First-principles data

r²SCAN gives Al-site Cu at the [001] symmetric tilt Σ5 (310) boundary in the L1₂ intermetallic Al3Sc (substitutional at an Al site 2.5 Å from the GB plane, one solute per 1.06 nm²) (remark: not checked against measurements) a solute segregation energy, referenced to a substitutional site in bulk Al3Sc (negative values favour segregation) of -0.29 eV.